DFT results

## ordered Cs0.5Rb0.5SbO3 in Fm-3m, #225
GGA-PBEsol results
ρ: 6.775 g/cm^3
average distance from each atom to its closest neighbor: 2.214 Å
unit-cell parameter a: 8.178 Å
average distance from Cs to its 12 nearest neighbors: 2.891 Å
average distance from Rb to its 12 nearest neighbors: 2.891 Å

## Pb$_4$TeS$_3$ in Pm$\bar{3}$m, #221
GGA-PBEsol results
ρ: 7.886 g/cm^3
average distance from each atom to its closest neighbor: 3.026 Å
unit-cell parameter a: 6.052 Å
average distance from S to its 6 nearest neighbors: 3.026 Å
average distance from Te to its 6 nearest neighbors: 3.026 Å

## CuAu-ordered Ga$_2$SbAs
GGA-PBE results
ρ: 5.207 g/cm^3
average distance from each atom to its closest neighbor: 2.564 Å
average distance from As to its 4 nearest neighbors: 2.534 Å
average distance from Sb to its 4 nearest neighbors: 2.652 Å

## CdPbSe2 in P4/mmm
GGA-PBE results
ρ: 7.355 g/cm^3
average distance from each atom to its closest neighbor: 2.994 Å
average distance from Pb to its 6 nearest neighbors: 2.998 Å
average distance from Cd to its 6 nearest neighbors: 2.998 Å